DFT results

r2SCAN predicts that a F–C defect pair (F_i–C_O) in α-quartz SiO2 (charge -1, C1 symmetry, atom: the defect's C, with 1 F and 2 Si as neighbours) has an on-site force constant (stiffest axis, with all other atoms held) of 54.7 eV/Å², an on-site force constant (middle axis, with all other atoms held) of 29.2 eV/Å² and an on-site force constant (softest axis, with all other atoms held) of 4.20 eV/Å².

LAK on r2SCAN geometries gives an O atom (bonded to 1 In, 1 Ga and 1 Zn; 3.62 Å from the defect) at an O vacancy holding one H (charge -1; as H on metal; the missing O was bonded to 2 In and 1 Ga; nearest metals In at 1.9 Å, In at 2.5 Å, Ga at 3.1 Å, Ga at 3.7 Å and Ga at 3.8 Å) in amorphous InGaZnO4 (remark: such values missed their lab check; a learned potential made the glass; it may ionize in a larger cell; metals trap two of the electrons, and in HSE06 such forms are almost never as stable as charge +1) a quadrupole coupling C_Q of ¹⁷O of 5.25 MHz.

HSE06 on r2SCAN geometries predicts that a Ga atom (bonded to 4 O; 3.43 Å from the defect) at interstitial H (charge +1; as a hydroxyl; nearest metals Ga at 2.5 Å, Ga at 2.5 Å, Ga at 2.7 Å, Ga at 2.7 Å and Ga at 2.8 Å) in In-Ga-Zn oxide (amorphous, 1:4:1 metal atomic ratio) (remark: such values missed their lab check; a learned potential made the glass) has a quadrupole coupling C_Q of ⁷¹Ga of 17.3 MHz.

r2SCAN gives substitutional In on the Al site (In_Al) in cubic AlSb (neutral) a displacement of In from the lattice site of 0.01 Å.

rev-vdW-DF2 predicts that layer of B adatoms on the (211) surface of Rh (1.07 nm² cell) (remark: the surface itself rearranges) has a work function (3.7 per nm²) of 5.25 eV, a mean Bader charge per adsorbate (3.7 per nm²) of 0.22 e, a work function (9.4 per nm²) of 5.17 eV, a mean Bader charge per adsorbate (9.4 per nm²) of 0.28 e, a work function (10.3 per nm²) of 5.19 eV and a mean Bader charge per adsorbate (10.3 per nm²) of 0.27 e.

scalar-relativistic LDA predicts that the F–Pb pair (neutral atoms, isolated) (lowest electronic state found, relative to the separate atoms) (remark: not checked against measurements; lacks spin-orbit coupling, which matters here) has an interaction energy (0.9 Å apart) of 139.7 eV, an interaction energy (1 Å apart) of 86.86 eV, an interaction energy (1.1 Å apart) of 52.94 eV, an interaction energy (1.2 Å apart) of 30.37 eV, an interaction energy (1.3 Å apart) of 16.02 eV and an interaction energy (1.4 Å apart) of 7.019 eV.

PBE0-D3(BJ)//ωB97X-D3(BJ) predicts that the gas-phase dissociative ionization e⁻ + MoO(OH)2 → Mo(OH)2⁺ + O + 2 e⁻ (remark: not checked against measurements; a ground state's spin is unsure) has a thermochemical threshold energy at 0 K of 13.60 eV.

rev-vdW-DF2//r2SCAN+rVV10 predicts that HNEtMe adsorbed on hydroxylated α-Al2O3(0001), with 15.3 bridging OH per nm² (coverage 0.73 per nm², intact) (remark: not checked against measurements) has an adsorption energy (negative if bound) of -0.64 eV.

RPBE//r2SCAN+rVV10 predicts that the reaction Ti* + 4 F* + SiCl4(g) → Ti vacancy + TiF3Cl(g) + SiFCl3(g) at a top Ti atom (originally bonded to 4 O and 2 F) on fluorinated anatase TiO2(101), with 10.3 F per nm² (1.16 nm² cell) (remark: r2SCAN+rVV10 missed its lab check on which materials etch) has an overall reaction energy per atom removed of 0.96 eV.

r2SCAN molecular dynamics gives one impact of a neutral 50 eV Ar atom on clean m-HfO2(-111) (incident along the normal, on a line that passes 0.83 Å from O 1.0 Å below the top and 1.46 Å from Hf 1.5 Å below the top, slab at 0 K) (remark: one trajectory, not a mean) a greatest depth of the Ar (below the host's highest atom, negative above it) of 2.84 Å, a closest approach of the projectile to any Hf atom of 1.64 Å, a closest approach of the projectile to any O atom of 1.52 Å, a greatest recoil energy of any of the slab's O atoms of 13.49 eV and a greatest recoil energy of any of the slab's Hf atoms of 6.91 eV.

PBEsol + Boltzmann transport with a constant mean free path gives B2 AgMg (r2SCAN structure) (remark: the same calculation in r2SCAN missed its lab check) an ordinary weak-field Hall coefficient at 295 K (negative if electron-like) of 0.523 ×10⁻¹⁰ m³/C.

r2SCAN+rVV10 gives tetrakis(ethylmethylamido)hafnium adsorbed on a full inhibitor layer of acetylacetone (enol) (bound by Hacac + NH2* → C5H7O2* + NH3; 3.4 per nm²) on a-Si3N4 with an areal density of 4.3 per nm² for NH2 and 4.3 per nm² for NH (1.16 nm² cell) (remark: not checked against measurements; one patch of a glass that a learned potential made; the slab has a lower form) a molecular adsorption energy (negative if bound) of -0.90 eV.

r2SCAN+rVV10 predicts that the reaction Mo(NtBu)2(NMe2)2 → C12H29MoN4* + H* (by C-H scission, with the H going to the surface's N; Mo(NtBu)2(NMe2)2 = bis(tert-butylimido)bis(dimethylamido)molybdenum) on clean TiN(100) surface (1.78 nm² cell) (remark: other bonds change too; the product is barely a minimum) has a length of the new H-N bond in the product of 1.06 Å.

PBEsol on HSE06 geometries predicts that substitutional P on the Al site (P_Al) in 2H-AlN (charge -3, spin 1/2, about C1 symmetry, nucleus: Al with 4 N at 1.86 to 1.96 Å and 1 P at 2.43 Å, 2.43 Å from the atom with the most spin) (remark: this charge is never the stable one; the isotropic part lacks core polarization) has an isotropic ²⁷Al hyperfine coupling a of 41.7 MHz and an axial ²⁷Al hyperfine coupling b (A∥ = a + 2b) of 8.44 MHz.

transition-state theory on r2SCAN+rVV10 gives SiH3Cl adsorbed on H-passivated Si(100)-2×1 with each dimer atom bonded to one H (1.18 nm² cell, gas at 10 Pa) (remark: not checked against measurements) a log10 of the equilibrium fractional coverage by the intact molecule, ignoring reactions (250 °C) of -9.4.

ωB97M-V/SMD//B3LYP-D4 predicts that the aqueous cleavage of the Hf-O bond of Hf(OH)3-OZr(OH)3 (a cluster model of doped or mixed HfO2) by acid hydrolysis with H3O⁺ (3 further explicit waters, etchant at 1 mol/L, hydrolysis) (remark: this method missed its lab check; the change with temperature is unreliable; the metal has fewer neighbors than in many solids, so may react far more easily than its film; the metal may hold too few waters; ωB97M-V's barriers on metals are below measured ones; forms with a further bridge, which can be much lower, were left out) has a Gibbs energy barrier at 80 °C (largest rise from the reactants or any minimum reached first) of 61.0 kJ/mol, a log10 of the Eyring rate per bond in s⁻¹ (80 °C, 1 mol/L of etchant) of 3.8, a Gibbs energy barrier at 160 °C (largest rise from the reactants or any minimum reached first) of 62.7 kJ/mol and a log10 of the Eyring rate per bond in s⁻¹ (160 °C, 1 mol/L of etchant) of 5.4.

ωB97X-D3(BJ) gives the gas-phase ligand exchange RhCl(CO)2 + AlI3 → RhI(CO)2 + AlClI2 a reaction entropy at 298 K and 1 bar of 9.5 J/(mol K) and a zero-point contribution to the reaction enthalpy of -0.1 kJ/mol.

r2SCAN gives C on O's site next to W on In's site in bixbyite In2O3 (Ia-3) (charge +3, C1 symmetry, local vibrational mode: the highest of 2 found about its light atoms, mainly a stretch of W-C) a share of the mode's kinetic energy (on the defect's C) of 0.83, a share of the mode's kinetic energy (on an O 1.52 Å from the defect's C) of 0.07, a share of the mode's kinetic energy (on a W 1.91 Å from the defect's C) of 0.03 and an angle of the motion from a ⟨111⟩ direction (for the defect's C) of 23 degrees.

ωB97X-D3(BJ) predicts that the gas-phase protolysis SiH2I2 + HCOOH → SiH2IOCHO + HI has a Si-I distance (reacting bond in the first reactant) of 2.41 Å, a Si-I Mayer bond order (reacting bond in the first reactant) of 1.18, a Hirshfeld charge on the Si in the first reactant of 0.24 e, a H-O distance (reacting bond in the second reactant) of 0.97 Å and a H-O Mayer bond order (reacting bond in the second reactant) of 0.95.

transition-state theory on r2SCAN+rVV10 predicts that the reaction HfCp2Me2 → Hf(C5H5)2Me* + Me* (HfCp2Me2 = bis(cyclopentadienyl)dimethylhafnium) at a full inhibitor layer of trimethoxy(propyl)silane (bound by Si(nPr)(OMe)3 → SiC5H13O2* + CH2O* + ½ H2; 2.0 per nm²) on clean W(110) surface (1.48 nm² cell, gas at 10 Pa) (remark: not checked against measurements; a product has no bond to the surface, and might desorb; an unconfirmed saddle; the inhibitors move aside, over an unknown barrier; the product can fall back, so it assumes a further step that takes 1 s; with estimated vibrations) has a log10 of the net rate per site in s⁻¹, ignoring competing reactions (150 °C) of -14.0, a log10 of the net rate per site in s⁻¹, ignoring competing reactions (250 °C) of -12.7 and a log10 of the net rate per site in s⁻¹, ignoring competing reactions (350 °C) of -13.2.

transition-state theory on rev-vdW-DF2//r2SCAN+rVV10 gives HfCl4 adsorbed on a full inhibitor layer of pivalic acid (bound by tBuCOOH → C5H9O2* + ½ H2; 3.8 per nm²), less one molecule per cell, on clean Ru(0001) surface (1.57 nm² cell, gas at 10 Pa) (remark: not checked against measurements; it binds more strongly between the inhibitors; with estimated vibrations) a log10 of the equilibrium fractional coverage by the intact molecule, ignoring reactions (250 °C) of -9.1.

PBEsol ΔSCF on r2SCAN geometries predicts that an O–N defect pair (O_i–N_Ge) in α-Ge (at the measured lattice, charge -1, atom: O with 2 Ge at 1.77 to 1.81 Å, part of the defect) (remark: such values missed their lab check; one k-point can split like atoms by about 0.3 eV) has a core-level O 1s binding-energy shift (relative to interstitial O at charge 0) of 0.01 eV.

r2SCAN gives an O atom (bonded to 4 In; 3.90 Å from the defect) at an O vacancy holding two H (charge +2; as one H on metal and a hydroxyl; the missing O was bonded to 4 In; nearest metals In at 2.1 Å, In at 2.2 Å, In at 2.3 Å, In at 2.3 Å and In at 3.4 Å) in In-Ga-Zn oxide (amorphous, 10:1:1 metal atomic ratio) (remark: such values missed their lab check; a learned potential made the glass; the sign means little, as η is near 1) a quadrupole coupling C_Q of ¹⁷O of 2.62 MHz and a field-gradient asymmetry η of 0.94.

r2SCAN-D4//ωB97X-D3(BJ) predicts that the reactant adduct in the vapor-phase protolysis step Ga(CH3)3 + CH3OH → Ga(CH3O)(CH3)2 + CH4 (singlet) (remark: not checked against measurements) has an enthalpy at 298 K relative to the separated reactants of -53.0 kJ/mol.

r2SCAN+rVV10 gives polar o-Hf0.5Zr0.5O2 with 12.5% of the cations replaced by Bi and 3.12% of the O sites left vacant as compensation (stress-free, one quasi-random Hf14Zr14Bi4O62 cell) a mean static permittivity (at fixed strain) of 26.0, a static permittivity along the long axis a (at fixed strain) of 22.4, a static permittivity along b (at fixed strain) of 26.6 and a static permittivity along the polar axis c (at fixed strain) of 29.0.

ωB97X-D3(BJ) gives gaseous Fe(CO)5⁻ (doublet, anion of: pentacarbonyliron) a shortest Fe-C distance (center to ligand) of 1.772 Å, a longest Fe-C distance (center to ligand) of 2.136 Å, a smallest C-Fe-C angle of 84 degrees and a largest C-Fe-C angle of 176 degrees.

r2SCAN gives non-polar orthorhombic (Pbcn) HfO2 with Al on 6.25% of the cation sites and compensating vacancies on 1.56% of the O sites (clamped to the polar phase's (001) plane at -1% biaxial strain, in its own lowest orientation, one quasi-random Hf30Al2O63 cell) (remark: not checked against measurements) a calculated band gap (counting any defect levels) of 4.36 eV.

r2SCAN predicts that substitutional Al on the Ga site (Al_Ga) in α-Ga2O3 (R-3c) (neutral) has an on-site force constant of Al (softest direction) of 16.3 eV/Å², an on-site force constant of Al (intermediate direction) of 18.6 eV/Å² and an on-site force constant of Al (stiffest direction) of 18.6 eV/Å².

PBEsol + Boltzmann transport with a constant mean free path gives Pd3Tl2Se2 (R-3m) (r2SCAN structure) (remark: not checked against measurements) a transverse orbital magnetoresistance Δρ/ρ (averaged over three axes, with field times mean free path at 100 T nm) of 2.7 %, a transverse orbital magnetoresistance Δρ/ρ (averaged over three axes, with field times mean free path at 1000 T nm) of 72 %, a longitudinal orbital magnetoresistance Δρ/ρ (averaged over three axes, with field times mean free path at 100 T nm) of 1.3 % and a longitudinal orbital magnetoresistance Δρ/ρ (averaged over three axes, with field times mean free path at 1000 T nm) of 28 %.

r2SCAN gives an In atom (neighbours O at 2.07, 2.14, 2.15, 2.16 and 2.22 Å; nearest metal Ga at 2.93 Å; 5.01 Å from the defect) at an O vacancy (charge +1; the missing O was bonded to 3 In and 1 Zn; nearest metals In at 2.0 Å, Zn at 2.1 Å, In at 2.2 Å, In at 2.6 Å and Zn at 3.6 Å) in In-Ga-Zn oxide (amorphous, 2:1:2 metal atomic ratio) (remark: a learned potential made the glass; this form is never the stable one in HSE06) a net s spin on the atom (in its PAW sphere) of 0.002 electrons, a net p spin on the atom (in its PAW sphere) of 0.000 electrons and a net d spin on the atom (in its PAW sphere) of 0.000 electrons.

LAK on r2SCAN geometries predicts that a Ga atom (bonded to 4 O at 1.83 to 1.96 Å) in In-Ga-Zn oxide (amorphous, 2:3:1 metal atomic ratio) (defect-free, quenched sample 2) (remark: such values missed their lab check; a learned potential made the glass) has a quadrupole coupling C_Q of ⁷¹Ga of 28.4 MHz.

rev-vdW-DF2 predicts that adsorbed CH2NH on the silicon-terminated (210) surface of TiSi (indexed with b < c < a) (remark: this method missed its lab check) has an adsorption energy (negative if bound) of -1.69 eV and a formation energy (against CH4(g), NH3(g) and H2(g)) of 0.71 eV.